DFT results

Within PBEsol, MgCu2SnTe4 in P-42m is found to have a volume of 29.3 Å³ per atom.